DFT results

[HSE06 hybrid DFT] MgO (space group No. 225), nitrogen–lithium defect pair (N_O–Li_Mg): binding energy (positive if they attract) (Li_Mg(0) + N_O(+3) → Li_Mg–N_O(+3)) = 3.58 eV, binding energy (positive if they attract) (Li_Mg(-1) + N_O(+1) → Li_Mg–N_O(0)) = 0.79 eV, binding energy (positive if they attract) (Li_Mg(-1) + N_O(0) → Li_Mg–N_O(-1)) = 0.15 eV, binding energy (positive if they attract) (Li_Mg(-1) + N_O(-1) → Li_Mg–N_O(-2)) = -0.78 eV
[HSE06 hybrid DFT] hexagonal La2O3 (space group P-3m1), Ge on La's site next to Zr on La's site: binding energy (positive if they attract) (Ge_La(+1) + Zr_La(+1) → Ge_La–Zr_La(+2)) = 0.30 eV, binding energy (positive if they attract) (Ge_La(-3) + Zr_La(+1) → Ge_La–Zr_La(-2)) = 0.81 eV